Computed values

crystal & space group & functional & calculated bandgap [eV] \\
\hline
Ge2HS4Cl & P1 & HSE06 & 4.07 \\
orthorhombic Ga2KRbH4 & Amm2, no. 38 & GW (G0W0 from r²SCAN) & 2.16 \\
BiCoF6 & P-1 & r²SCAN+U & 1.68 \\
hexagonal BaKSb & P63/mmc, no. 194 & HSE06 & 0.78 \\